DFT results

## FeB-type hafnium monosilicide (100), t_film = 10.2 Å
DFT (LDA) results
remark: doubtful: the k-mesh, or the interpolation on it, may be too coarse
DOS within ~0.2 eV of EF: 0.468 states/eV per atom